## fully strained (unrelaxed in-plane) epitaxial Ir layer on V(100)
DFT (PBEsol) results
remark: the same calculation in r2SCAN+rVV10 missed its lab check on wetting
energy cost per film atom of growing monolayer 1 from strain-free bulk metal (negative when wetting is favoured): -1.02 eV
layer 2 addition energy per atom, relative to the equilibrium bulk metal: 1.22 eV
layer 3 addition energy per atom, relative to the equilibrium bulk metal: 0.07 eV
change in surface energy on adding the first monolayer, relative to the bulk metal: -1.88 J/m2
adsorption energy per atom of the first monolayer, free-atom reference (positive = exothermic): 9.40 eV
energy per atom to bury the first monolayer beneath the top substrate layer: 0.16 eV

## Hf2Au (space group I4/mmm), r2SCAN structure
LAK + Boltzmann transport with a constant mean free path results
remark: the same calculation in r2SCAN missed its lab check
ordinary Hall coefficient R_0 at 295 K in a weak field parallel to a (negative for electron-like carriers): 8.37 ×10⁻¹⁰ m³/C
normal Hall coefficient at 295 K in a weak magnetic field parallel to c (negative for n-type conduction): 2.65 ×10⁻¹⁰ m³/C
directional mean of the ordinary Hall coefficient for ω_cτ ≪ 1 at 295 K (R_H < 0 for electrons): 6.46 ×10⁻¹⁰ m³/C

## TiN(111), with a full layer of O in the places of the next N, and H on one O in three versus methylated amorphous SiO2 (a model of SiOCH), with 2.8 Si-CH3 and 1.4 OH per nm², initial uptake of bis(ethylcyclopentadienyl)ruthenium after the inhibitor butylphosphonic acid (100 Pa; a layer with a one-molecule gap in each cell wherever it stays, which leaves SiOCH with none), precursor at 10 Pa
transition-state theory on optB88-vdW//r2SCAN+rVV10 (no better than guessing on published processes) results
remark: r2SCAN+rVV10 missed its lab check on sticking probabilities; first steps on ideal surfaces, not a film's selectivity; one patch of a glass that a learned potential made; the slab may have a lower form; this approach missed its lab check on selectivity; uptake on SiOCH may be too high; uptake on oxidised TiN is rough
log₁₀ of the uptake selectivity ratio, oxidized TiN over SiOCH, at 250 °C: 3.9
log₁₀ of the uptake selectivity ratio, oxidized TiN over SiOCH, at 350 °C: 2.5

## a rearranged form of amorphous Si3N4 with NH2 and NH, after adsorbing 1.7 HCl per nm², 1.16 nm² cell
RPBE//r2SCAN+rVV10 results
remark: a rebuilt layer, which a real surface needn't reach; one patch of a glass that a learned potential made
ΔE_vac vs. the unmodified surface (referenced to the potential deep in the slab): 0.52 eV